Q: What does LDA give for FeB-type titanium monosilicide (-1% uniaxial strain along [010])?
A: The distance from silicon to the furthest atom in its first coordination sphere is 2.735 Å and the average lateral strain is 0.304 %.

Task: estimate the PBE result for monoclinic SiO₂ (silica) (space group C2) (-1.5% biaxial strain in the (001) plane).
Answer: distance from silicon to the furthest atom in its first coordination sphere 1.648 Å and strain perpendicular to the (001) plane 1.119 %

Q: What does PBEsol give for orthorhombic NiSi (nickel monosilicide) (space group Pmmn) (+1.2% uniaxial strain along [010])?
A: The distance from silicon to the furthest atom in its first coordination sphere is 2.371 Å and the average lateral strain is -0.556 %.